otherwise H-covered Ge(110), reaction SnH4(g) → SnH3* + H* (dissociative adsorption) at two bonded surface atoms (bare Ge and bare Ge), 1.36 nm² cell; HSE06-D3(BJ)//r²SCAN+rVV10 with a ωB97M-V cluster correction (remark: r2SCAN+rVV10 missed its lab check on barriers); activation barrier (from the adsorbed state): 0.45 eV; transition-state energy (relative to the separated reactants): -0.08 eV; reverse barrier: 2.04 eV; overall barrier (largest rise from any state to a later one): 0.45 eV
ion-pair production in the gas phase (e + PH(OH) → PH⁺ + OH⁻ + e); B2GP-PLYP-D3(BJ)//ωB97X-D3(BJ) (remark: not checked against measurements); thermochemical threshold energy at 0 K: 12.07 eV
CF$_{2}$ on Si(100)-(2×1) bearing an OH–H pair on every dimer in the same-side (non-alternating) arrangement along the row, coverage 0.85 per nm², intact; r²SCAN+rVV10 (remark: not checked against measurements; at best metastable, as a reacted form is lower in r2SCAN+rVV10); adsorption energy (negative if bound): -0.45 eV
TiO$_{2}$/SnO$_{2}$ superlattice (rutile phase, (100) stacking), 2 and 2 cation planes in turn, stress-free, space group Pc, the ideal rutile cell's axes, single domain at 0 K and fixed strain; PBEsol (remark: the same calculation in r2SCAN+rVV10 missed its lab check; the cell is polar, so this may be a frozen ferroelectric's response; undoped rutile TiO2 comes out much too soft); lowest principal static permittivity: 21.8; middle principal static permittivity: 31.1; highest principal static permittivity: 37.2
(110) surface of ZnF$_{2}$, top Zn atom (originally bonded to 5 F) carrying 1 py (py = pyridine), 1.65 nm² cell; r²SCAN+rVV10; Bader charge of the Zn atom: 1.48 e; total Bader charge of the ligands: 0.17 e; outward displacement of the Zn atom: 0.23 Å; length of the Zn atom's shortest bond to the surface: 2.07 Å; number of the Zn atom's remaining bonds to the surface: 5
aqueous cleavage of the B-N bond of B(OH)2-NHB(NH2)2 (a cluster model of boron nitride) by water, 3 further explicit waters, in pure water, associative path; r²SCAN-D4/SMD//B3LYP-D4 (remark: this method missed its lab check; in ωB97M-V/SMD it lies below a neighboring minimum, so is no barrier from that side); Gibbs energy of the first transition state relative to the separated reactants (B-O forms, 25 °C): 53.6 kJ/mol
(0001) surface of LaF$_{3}$, ligand transfer F* + SiBr4 → Br* + SiFBr3, which hands Br to a top La atom (originally bonded to 9 F), 1.33 nm² cell; r²SCAN+rVV10 (remark: not checked against measurements); adsorption energy before reaction (negative if bound): -0.67 eV; reaction energy (from the separated reactants to the separated products): -0.78 eV; reaction energy (from the separated reactants to the adsorbed products, before desorption): -1.45 eV; desorption energy of the gaseous product: 0.67 eV
cleavage of chlorine from surface-bound MoOCl$_{4}$, with MoOCl$_{3}$ and Cl both staying adsorbed, on tetragonal MoSi$_{2}$(112) terminated by silicon; RPBE//rev-vdW-DF2 (remark: the surface itself rearranges; the barrier may be too low, as DFT didn't follow the whole path; it probably has a faster way to split); activation barrier from the adsorbed reactant: 0.07 eV; energy of the transition state relative to the gas-phase reactant: -1.48 eV
the reaction AlBr* → Al* + Br* on W(110); optB88-vdW//rev-vdW-DF2 (remark: the same calculation in rev-vdW-DF2 missed its lab check; an earlier saddle may be higher); activation barrier from the adsorbed reactant: 0.28 eV; energy of the transition state relative to the gas-phase reactant: -2.50 eV
amorphous InGaZnO4 (cooled at 3 K/ps), Zn atom (bonded to 4 O; 2.86 Å from the defect) at an O vacancy holding one H (charge +1; as H on metal; the missing O was bonded to 3 In; nearest metals In at 2.1 Å, In at 2.1 Å, In at 2.2 Å, Zn at 2.9 Å and Ga at 3.4 Å); r2SCAN (remark: not checked against measurements; a learned potential made the glass; without the cell's charged background, about 0.2 eV higher per unit of positive charge; with the core hole its sign may differ); initial-state Zn 1s binding-energy shift (relative to its element's mean in the defect-free film): -0.34 eV; initial-state Zn 1s binding-energy shift (relative to the same atom without the defect): 0.29 eV
polar orthorhombic (Pca21) Hf0.5Zr0.5O2, (001) film at -1% biaxial strain, one quasi-random Hf16Zr16O64 cell; r²SCAN+rVV10; density: 8.386 g/cm³; effective polar phonon frequency: 320 cm-1
yttrium-doped ZrO$_{2}$ in the polar Pca2_1 phase, Y on 6.25% of cation sites with compensating V_O on 1.56% of O sites, (001) film at -3% biaxial strain, one quasi-random Zr30Y2O63 cell, lowest unconstrained path found for polarization reversal in 32 formula units; r2SCAN (remark: not checked against measurements; the path passes a structure below both polar states); switching barrier: 27.4 meV per formula unit
the reaction [CH3][N]1[Si]2[N]([CH3])[C]12[CH3]* → cyclo[C(CH3)N(CH3)SiN(CH3)]* on Ir(111); r²SCAN+rVV10//rev-vdW-DF2 (remark: the same calculation in rev-vdW-DF2 missed its lab check; an earlier saddle may be higher; further bonds break past the saddle); activation barrier from the adsorbed reactant: 1.07 eV
Y–Ti co-doped polar o-phase HfO$_{2}$ (Pca2_1) with Y on 12.5% and Ti on 6.25% of cation sites, compensated by vacancies on 3.12% of O sites, stress-free, one quasi-random Hf26Y4Ti2O62 cell; r2SCAN (remark: not checked against measurements; the polar phase is strongly distorted); mean optical permittivity: 4.68
IrAl$_{3}$ (P6$_{3}$/mmc), Ir lattice sites left vacant at random, 6.2 per 100 lattice sites, or 25% of the Ir sites; PBEsol (remark: the perfect host distorts too; many defects may have changed form on relaxing); typical distance from Ir to the nearest Ir: 4.13 Å; typical distance from Ir to the nearest Al: 2.47 Å; typical distance from Al to the nearest Al: 2.65 Å
bare CoSi2(111), ending in a Si-Co-Si trilayer, surface Si atom (bonded to 4 Co and 3 Si, and to W of the adsorbate; 1.6 Å below the adsorbate-free surface's top heavy atom) beside reacted WCl5 (split into Cl2W (on Co and Si), 2 × Cl (on Si) and Cl (on Co and Si)), coverage 0.91 per nm²; r²SCAN on r²SCAN+rVV10 geometries (remark: other products may be lower); Bader charge of Si (ground state): 0.50 e; Bader charge of Si (with the core hole, counting its charge): -0.51 e